Computed values

compound  space group  case  method  result
barium gallium selenide (Ba2GaSe)  Cmcm, orthorhombic  (100) face, d_slab = 9.4 Å  DFT (PBEsol)  work function 2.18 eV
Nb5Al intermetallic  C2/m, monoclinic  Cd dopant on an Al site, 1-in-4 replacement  r²SCAN+D3(BJ)+SOC  density of states within about 0.4 eV of the Fermi level 0.880 states/eV per atom
arsenic dioxide  -  isolated sheet  hybrid DFT (HSE06)  calculated widest gap near the Fermi level 5.470 eV; calculated gap between filled and empty levels 5.470 eV
CdAs2  P21/c  (001) surface, 12.3 Å film  DFT (PBEsol)  electron affinity 4.72 eV